Simulation summary

Calculations on an intermediate of the gas-phase ligand exchange Cu(iPr-amd) + AlH3 → CuH + AlH2(iPr-amd) (singlet, with both the old and the new bonds; iPr-amd: N,N'-diisopropylacetamidinate) with PBE0-D3(BJ)//ωB97X-D3(BJ) (remark: not checked against measurements) yield a ΔH_298 with respect to the isolated reactants of -281.2 kJ/mol.